Relaxed structures from a DFT study of an O vacancy in amorphous In-Ga oxide (In:Ga = 1:2)

They can include metastable forms and reference structures, such as a clean host or a free molecule. Learned potentials proposed many of the starting structures, and made any amorphous part.

A periodic cell (Ga48In24O107, charge +2), relaxed in r2SCAN:
179
Lattice="13.0972 0 0 0 13.0972 0 0 0 13.0972" pbc="T T T"
O 10.696 9.444 0.024
O 0.874 6.087 0.145
Ga 10.308 11.255 0.342
O 3.187 9.032 0.37
O 8.428 10.849 0.37
Ga 13.074 1.96 0.559
O 0.715 10.592 0.569
In 4.613 0.21 0.71
Ga 2.818 3.563 0.708
O 11.189 12.878 0.717
O 3.624 5.422 0.837
O 5.788 11.577 0.929
O 6.796 5.572 1.056
O 3.348 1.832 1.208
Ga 8.645 6.033 1.246
O 12.796 8.238 1.228
O 6.319 1.49 1.319
Ga 11.191 4.247 1.327
O 0.759 0.682 1.612
O 11.596 2.469 1.584
O 9.127 7.865 1.697
Ga 7.184 10.851 1.823
In 9.914 1.223 1.891
O 9.561 4.651 1.868
Ga 0.162 6.566 1.89
In 12.851 11.948 1.975
In 1.707 9.219 2.068
O 12.662 4.874 2.35
In 11.03 8.804 2.304
O 10.91 10.933 2.308
O 3.324 12.447 2.27
Ga 2.369 0.909 2.433
O 6.753 9.144 2.367
O 1.845 7.116 2.486
Ga 3.149 5.83 2.615
O 2.617 4.042 2.665
Ga 6.282 5.554 2.814
Ga 6.636 2.147 3.011
O 8.489 2.164 3.176
O 8.066 11.778 3.175
O 4.749 6.534 3.294
Ga 8.145 8.293 3.297
O 3.346 9.567 3.316
O 0.546 10.42 3.334
O 5.869 3.829 3.399
O 11.856 7.209 3.383
O 7.828 6.338 3.452
Ga 3.689 11.33 3.664
O 10.163 0.239 3.828
In 5.156 8.678 3.796
Ga 9.874 11.438 3.86
O 9.585 9.417 3.962
O 5.456 11.07 3.97
O 12.997 12.848 3.997
O 2.838 1.594 4.085
Ga 12.992 4.543 4.121
O 6.062 0.967 4.341
Ga 6.695 12.312 4.343
O 0.42 2.787 4.437
Ga 2.277 3.381 4.395
O 1.511 5.205 4.727
Ga 12.468 1.301 4.815
Ga 9.223 1.601 4.795
O 7.015 8.186 4.834
Ga 0.746 11.415 4.875
O 2.56 11.998 5.047
Ga 11.258 6.81 5.053
O 10.915 2.35 5.153
O 11.727 5.049 5.345
In 5.36 4.254 5.409
Ga 7.846 6.544 5.532
Ga 3.124 0.621 5.575
O 9.576 7.172 5.674
O 10.632 11.315 5.65
O 3.388 3.736 5.853
O 7.304 4.828 5.858
O 4.887 9.133 5.89
O 7.338 12.468 6.042
O 2.134 7.903 6.107
O 8.128 1.976 6.198
O 11.971 8.117 6.17
In 10.051 9.289 6.164
O 4.719 6.072 6.287
Ga 11.011 3.703 6.393
In 2.633 5.794 6.435
O 0.503 10.514 6.448
O 12.783 0.449 6.49
Ga 6.442 0.969 6.544
Ga 0.545 8.687 6.548
Ga 6.615 9.021 6.526
O 4.502 0.006 6.639
O 8.148 10.038 6.623
O 5.772 2.707 6.872
O 2.35 1.633 6.971
Ga 3.568 8.689 7.011
Ga 11.283 12.45 6.955
O 9.547 4.344 7.239
Ga 7.749 3.589 7.267
O 7.26 7.42 7.269
O 10.366 0.808 7.668
Ga 7.477 11.472 7.665
Ga 0.951 0.832 7.805
O 12.065 3.189 7.83
Ga 3.518 12.018 7.777
In 3.921 2.761 7.947
O 1.517 5.121 8.105
O 3.468 10.192 8.127
In 5.646 6.219 8.241
O 1.774 12.355 8.232
O 6.666 0.054 8.344
O 10.194 9.105 8.283
O 6.302 10.081 8.292
O 11.683 5.865 8.373
O 3.704 7.441 8.375
O 0.662 8.601 8.492
O 11.828 11.692 8.536
Ga 12.96 4.592 8.691
O 7.374 5.006 8.669
Ga 9.846 5.368 8.722
O 4.27 4.678 8.791
Ga 11.476 1.714 8.889
O 7.914 2.592 8.893
In 0.522 10.739 8.878
In 8.262 8.331 9.036
In 8.707 0.746 9.08
O 8.752 11.715 9.051
In 11.689 7.809 9.188
O 0.132 1.361 9.339
Ga 4.973 10.375 9.543
O 4.793 1.787 9.554
Ga 2.664 4.882 9.644
O 4.172 12.218 9.565
O 9.679 6.924 9.716
O 6.542 7.429 9.768
In 2.35 8.084 9.806
In 10.454 10.703 9.802
O 2.422 3.077 9.935
Ga 5.748 0.248 10.081
Ga 7.822 3.943 10.13
O 10.342 1.429 10.279
O 9.644 4.436 10.355
O 12.09 9.561 10.388
O 13.091 4.054 10.47
O 2.007 6.177 10.723
O 4.217 9.129 10.719
O 1.554 11.079 10.67
O 8.764 9.543 10.782
Ga 2.757 12.44 10.849
O 7.513 0.424 10.911
Ga 0.845 2.286 10.905
O 5.976 11.212 10.957
Ga 3.81 2.169 11.08
O 11.961 6.799 11.192
Ga 5.618 7.878 11.201
O 2.298 1.018 11.325
In 7.98 11.477 11.32
Ga 10.261 5.821 11.49
O 1.43 8.582 11.645
O 10.141 11.978 11.601
O 6.959 3.681 11.718
O 4.59 6.498 11.704
O 5.138 0.908 11.891
Ga 13.071 5.267 11.888
Ga 10.723 0.745 11.977
O 12.499 1.447 11.99
O 3.979 3.54 12.271
In 12.481 8.654 12.27
Ga 1.989 10.277 12.374
O 3.381 11.638 12.442
In 7.207 1.75 12.542
O 8.959 6.574 12.534
O 6.483 8.752 12.552
O 11.414 4.821 12.695
In 5.474 4.91 12.677
In 2.72 6.967 12.696
In 8.637 8.661 12.745
In 4.941 10.205 12.727
O 1.145 3.233 12.932
O 9.238 1.406 13.026

A periodic cell (Ga48In24O107, charge +2), relaxed in HSE06:
179
Lattice="13.0972 0 0 0 13.0972 0 0 0 13.0972" pbc="T T T"
O 10.688 9.448 0.018
O 0.874 6.085 0.126
O 3.177 9.011 0.349
Ga 10.302 11.251 0.337
O 8.423 10.852 0.364
Ga 13.08 1.936 0.567
O 0.715 10.574 0.561
In 4.651 0.229 0.734
Ga 2.828 3.551 0.714
O 11.187 12.863 0.722
O 3.607 5.42 0.82
O 5.783 11.569 0.924
O 6.791 5.552 1.057
O 3.359 1.825 1.224
O 12.773 8.227 1.215
O 6.343 1.504 1.314
Ga 11.191 4.251 1.322
Ga 8.632 6.049 1.264
O 0.757 0.663 1.632
O 11.596 2.472 1.568
O 9.118 7.886 1.694
Ga 7.18 10.849 1.819
In 9.925 1.224 1.887
O 9.571 4.676 1.858
Ga 0.163 6.57 1.874
In 12.85 11.932 1.974
In 1.724 9.216 2.052
In 11.018 8.796 2.297
O 10.917 10.919 2.312
O 3.359 12.456 2.269
Ga 2.377 0.894 2.432
O 12.649 4.893 2.353
O 6.749 9.152 2.383
O 1.84 7.12 2.474
Ga 3.154 5.841 2.591
O 2.632 4.054 2.666
Ga 6.281 5.556 2.814
Ga 6.657 2.159 3.01
O 8.508 2.183 3.161
O 8.058 11.761 3.178
O 4.75 6.541 3.276
Ga 8.144 8.301 3.304
O 3.366 9.568 3.289
O 0.592 10.443 3.306
O 5.886 3.835 3.416
O 7.827 6.35 3.429
O 11.85 7.227 3.386
Ga 3.694 11.328 3.658
O 10.133 0.238 3.81
In 5.16 8.679 3.799
Ga 9.873 11.435 3.857
O 9.582 9.419 3.965
O 5.451 11.075 3.994
O 12.964 12.836 4.015
O 2.811 1.586 4.09
Ga 12.985 4.549 4.121
O 6.094 0.969 4.327
Ga 6.698 12.31 4.348
O 0.413 2.793 4.427
Ga 2.276 3.384 4.382
O 1.501 5.194 4.734
Ga 12.482 1.305 4.828
Ga 9.224 1.611 4.78
O 7.013 8.173 4.838
Ga 0.757 11.414 4.861
O 2.56 12.012 5.026
Ga 11.256 6.824 5.051
O 10.917 2.341 5.168
O 11.714 5.054 5.337
In 5.36 4.249 5.417
Ga 7.847 6.551 5.545
Ga 3.127 0.626 5.58
O 9.572 7.184 5.661
O 10.619 11.318 5.655
O 3.393 3.727 5.832
O 7.296 4.84 5.856
O 4.888 9.101 5.888
O 7.329 12.47 6.049
O 2.122 7.88 6.145
O 8.135 1.992 6.184
O 11.962 8.125 6.175
In 10.039 9.295 6.167
O 4.701 6.051 6.299
Ga 11 3.711 6.389
In 2.626 5.769 6.428
O 0.51 10.506 6.422
O 12.781 0.47 6.509
Ga 6.615 9.02 6.53
Ga 6.465 0.973 6.553
Ga 0.538 8.688 6.556
O 8.14 10.044 6.619
O 4.494 13.095 6.639
O 5.772 2.698 6.868
O 2.374 1.631 6.995
Ga 3.568 8.678 7.012
Ga 11.288 12.448 6.955
O 9.547 4.38 7.239
Ga 7.754 3.602 7.264
O 7.258 7.424 7.278
O 10.37 0.788 7.689
Ga 7.475 11.473 7.67
Ga 0.964 0.836 7.815
O 12.028 3.211 7.849
Ga 3.514 12.016 7.777
In 3.95 2.749 7.961
O 1.518 5.101 8.1
O 3.474 10.192 8.112
In 5.63 6.218 8.241
O 1.764 12.346 8.213
O 10.175 9.096 8.287
O 6.295 10.091 8.282
O 6.677 0.062 8.352
O 11.708 5.879 8.404
O 3.721 7.459 8.393
O 0.656 8.624 8.5
O 11.824 11.662 8.524
Ga 12.967 4.587 8.699
O 7.308 4.973 8.663
Ga 9.895 5.358 8.735
O 4.253 4.667 8.774
Ga 11.479 1.708 8.89
O 7.963 2.597 8.88
In 0.52 10.746 8.878
In 8.26 8.309 9.046
In 8.711 0.743 9.097
O 8.749 11.717 9.058
In 11.675 7.822 9.2
O 0.141 1.392 9.334
Ga 4.97 10.38 9.532
O 4.794 1.774 9.571
Ga 2.659 4.874 9.638
O 4.159 12.212 9.563
O 9.678 6.916 9.709
O 6.538 7.425 9.765
In 2.348 8.091 9.796
In 10.443 10.699 9.796
O 2.429 3.084 9.982
Ga 5.749 0.228 10.096
Ga 7.81 3.94 10.115
O 10.352 1.42 10.283
O 9.624 4.453 10.361
O 12.062 9.554 10.393
O 0.012 4.073 10.482
O 2.043 6.197 10.702
O 4.228 9.137 10.714
O 1.539 11.084 10.662
O 8.753 9.541 10.778
O 7.518 0.424 10.921
Ga 0.857 2.29 10.928
O 5.981 11.241 10.934
Ga 2.755 12.429 10.855
Ga 3.816 2.157 11.098
O 11.936 6.814 11.204
Ga 5.619 7.884 11.196
O 2.305 1.007 11.318
In 7.98 11.473 11.31
Ga 10.236 5.833 11.502
O 1.417 8.58 11.625
O 10.136 11.973 11.599
O 6.961 3.671 11.709
O 4.615 6.504 11.731
O 5.144 0.892 11.905
Ga 13.035 5.295 11.882
Ga 10.725 0.737 11.979
O 12.501 1.438 11.997
O 4.013 3.514 12.302
In 12.475 8.668 12.27
Ga 1.982 10.262 12.361
O 3.37 11.606 12.429
In 7.222 1.754 12.539
O 8.947 6.595 12.546
O 6.482 8.78 12.534
O 11.398 4.831 12.691
In 5.48 4.905 12.676
In 2.721 6.958 12.674
In 8.633 8.674 12.743
In 4.935 10.212 12.716
O 1.163 3.191 12.949
O 9.244 1.395 13.033

A periodic cell (Ga48In24O108), relaxed in r2SCAN:
180
Lattice="13.0972 0 0 0 13.0972 0 0 0 13.0972" pbc="T T T"
O 10.718 9.455 0.114
O 0.899 6.102 0.163
O 3.171 9.007 0.399
O 8.45 10.878 0.368
Ga 10.33 11.266 0.38
In 4.553 0.064 0.635
Ga 0.013 1.986 0.598
O 0.729 10.6 0.561
Ga 2.905 3.565 0.696
O 3.658 5.434 0.813
O 11.236 12.865 0.77
O 5.718 11.426 0.875
O 6.864 5.596 1.056
O 3.417 1.815 1.197
Ga 8.686 6.08 1.243
O 12.806 8.225 1.28
O 6.339 1.278 1.371
Ga 11.209 4.249 1.367
O 11.6 2.465 1.614
O 0.786 0.717 1.673
O 9.1 7.904 1.78
Ga 7.159 10.833 1.773
In 9.926 1.206 1.918
O 9.606 4.726 1.935
Ga 0.19 6.545 1.904
In 1.708 9.212 2.039
In 12.881 11.954 1.976
In 11.022 8.805 2.338
O 3.308 12.428 2.272
Ga 2.43 0.933 2.443
O 12.682 4.866 2.381
O 6.718 9.143 2.366
O 10.901 10.927 2.365
O 1.848 7.102 2.542
Ga 3.172 5.828 2.575
O 2.665 4.031 2.672
Ga 6.298 5.549 2.783
Ga 6.638 2.111 2.983
O 8.493 2.188 3.181
O 8.03 11.75 3.151
O 4.765 6.533 3.265
Ga 8.105 8.34 3.339
O 3.319 9.56 3.321
O 0.55 10.418 3.317
O 5.887 3.807 3.352
O 11.754 7.171 3.392
O 7.73 6.415 3.578
Ga 3.656 11.319 3.673
O 10.102 0.231 3.845
In 5.127 8.666 3.778
Ga 9.847 11.445 3.886
O 5.413 11.066 4.031
O 12.911 12.812 4.028
O 2.843 1.563 4.126
O 9.538 9.463 4.055
Ga 12.942 4.518 4.162
Ga 6.686 12.283 4.337
O 6.121 0.963 4.381
O 0.397 2.758 4.421
Ga 2.265 3.359 4.389
O 1.458 5.147 4.749
Ga 9.192 1.604 4.816
Ga 12.471 1.284 4.864
O 7 8.379 4.886
Ga 0.727 11.399 4.865
O 2.52 11.995 5.031
Ga 11.14 6.788 5.059
O 10.899 2.319 5.192
O 11.64 5.026 5.346
In 5.362 4.252 5.365
Ga 3.1 0.577 5.649
Ga 7.739 6.587 5.578
O 9.484 7.197 5.748
O 10.534 11.35 5.727
O 3.399 3.738 5.814
O 7.293 4.822 5.837
O 4.738 9.062 5.864
O 7.384 12.404 6.027
O 1.996 7.816 6.063
O 11.889 8.106 6.122
O 8.136 1.973 6.249
O 4.665 6.068 6.205
In 10.011 9.316 6.201
Ga 10.948 3.683 6.428
In 2.595 5.751 6.424
O 0.417 10.48 6.409
O 12.818 0.443 6.531
Ga 6.441 0.981 6.48
Ga 0.447 8.639 6.565
Ga 6.438 9.083 6.556
O 4.542 13.089 6.63
O 2.328 1.723 6.929
O 5.765 2.721 6.853
Ga 3.381 8.671 6.96
Ga 11.319 12.433 7.015
O 8.041 9.879 7.121
Ga 7.674 3.635 7.341
O 9.505 4.37 7.264
O 7.074 7.439 7.254
O 10.383 0.784 7.722
Ga 7.401 11.583 7.723
Ga 1.028 0.831 7.837
O 12.027 3.18 7.85
Ga 3.823 11.811 7.842
In 3.919 2.774 7.929
O 2.969 10.13 7.988
O 5.704 10.615 7.952
O 1.485 5.059 8.086
In 5.52 6.266 8.173
O 2.008 12.456 8.195
O 6.711 0.206 8.312
O 3.647 7.425 8.326
O 10.349 9.226 8.263
O 11.694 5.869 8.402
O 0.604 8.578 8.495
O 7.2 5.072 8.586
O 11.996 11.706 8.562
Ga 12.938 4.571 8.71
O 4.192 4.706 8.748
Ga 9.863 5.396 8.728
In 0.8 10.783 8.678
Ga 11.509 1.688 8.915
In 8.339 8.477 8.911
O 7.925 2.77 9.014
In 8.683 0.889 9.111
O 8.75 11.78 9.075
In 11.696 7.83 9.228
O 0.166 1.358 9.35
O 9.619 7.012 9.54
O 4.809 1.873 9.558
Ga 2.611 4.882 9.645
O 6.294 8.333 9.57
O 4.273 12.23 9.622
Ga 5.297 9.992 9.672
In 2.372 8.139 9.829
In 10.565 10.776 9.801
Ga 5.727 0.321 10.032
O 2.418 3.078 9.963
O 10.376 1.439 10.315
Ga 7.657 4.263 10.252
O 9.602 4.533 10.374
O 13.083 4.012 10.481
O 12.017 9.49 10.499
O 1.497 11.153 10.647
O 1.909 6.167 10.712
O 3.939 9.327 10.709
O 8.867 9.562 10.761
Ga 2.822 12.415 10.802
O 7.478 0.371 10.893
Ga 0.88 2.254 10.924
O 6.093 10.99 11.008
Ga 3.823 2.178 11.1
O 6.976 5.88 11.124
O 11.968 6.734 11.203
Ga 6.101 7.467 11.208
O 2.332 0.999 11.33
In 8.051 11.475 11.29
Ga 10.363 5.716 11.574
O 4.514 6.652 11.633
O 10.207 11.989 11.63
O 1.397 8.587 11.669
O 6.945 3.449 11.778
O 5.12 0.865 11.875
Ga 0.065 5.261 11.872
Ga 10.761 0.743 12.003
O 12.533 1.44 12.035
O 4.024 3.576 12.251
In 12.474 8.615 12.314
Ga 1.98 10.298 12.312
O 3.395 11.616 12.437
In 5.59 4.962 12.508
In 7.196 1.625 12.584
O 6.59 8.606 12.565
In 4.933 10.005 12.634
O 11.514 4.718 12.721
O 9.269 6.665 12.653
In 2.746 6.996 12.675
In 8.715 8.69 12.728
O 1.2 3.231 12.956
O 9.255 1.324 13.058
